Task: estimate the PBE+D3 result for ordered Al0.75In0.25As in #215.
Answer: enthalpy of formation -0.4 eV atom⁻¹

Q: What does r²SCAN+SOC give for the (110) surface of Heusler TiRu2Al in Fm-3m (4.3 Å film)?
A: The density of states N(E) averaged over approximately E_F ± 0.2 eV is 1.003 states/eV per atom.

Task: estimate the LDA result for a 2D sheet of CrGeTe3 in #148 (number of layers: 2).
Answer: ionisation energy 5.1 eV

Task: estimate the PBEsol result for the (001) face of Cs2O in #58 (slab thickness = 8.4 Å).
Answer: average nearest-neighbor distance 2.729 Å, separation of the film's two opposite outermost atomic planes 7.714 Å and minimum interatomic distance 2.725 Å

Q: What does LDA give for Mo2S3Se in Cm?
A: The harmonic average of the effective mass of holes over crystal directions is 0.788 mₑ.

Task: estimate the SCAN result for Hg7SSeTe5 in #8 (remark: doubtful: it includes the strain energy of another functional's geometry).
Answer: enthalpy of formation -0.2 eV atom⁻¹

Task: estimate the PET-OMAD-S (machine-learned potential) result for AsBiGaIn in #160.
Answer: Voigt–Reuss–Hill shear modulus 18.15 GPa, Hill-averaged Young's modulus 47.81 GPa, elastic stiffness constant C11 68.13 GPa, elastic stiffness constant C12 31.32 GPa, elastic stiffness constant C13 27.50 GPa and elastic stiffness constant C33 85.00 GPa

Q: What does PBE give for the (110) face of AlAs (slab thickness = 8.1 Å)?
A: The average nearest-neighbor distance is 2.458 Å, the separation of the film's two opposite outermost atomic planes is 6.572 Å and the minimum interatomic distance is 2.448 Å.

Q: What does PBE give for the (101) face of CuAl2-type BFe2 (slab thickness = 4.8 Å)?
A: The density of states N(E) averaged over approximately E_F ± 0.2 eV is 0.792 states/eV per atom, the spin polarization P close to the Fermi level is -30.88 % and the highest spin moment of any atom is 2.689 μ_B.

Q: What does PBEsol give for La substituting for Ba in rock-salt BaS in Fm-3m (6.25% La) (remark: doubtful)?
A: The total spin magnetic moment of the cell is 0.169 μ_B and the highest spin moment of any atom is 0.012 μ_B.

Q: What does PBEsol give for O-site N (N_O) (site 2 of 2) in Co2O5Sr2 in #123 (doped with 20% nitrogen)?
A: The a is 5.541 Å, the lattice constant c is 3.502 Å, the average distance from the dopant site to its 2 nearest neighbors is 1.751 Å and the per-atom volume change ΔV/V_0 is 0.045 %.

Q: What does r²SCAN+D3(BJ) give for a 2D sheet of CdCl2 in #166 (number of layers: 3)?
A: The average nearest-neighbor distance is 2.643 Å, the out-of-plane distance between the outermost atoms is 14.65 Å and the average layer-to-layer distance is 5.876 Å.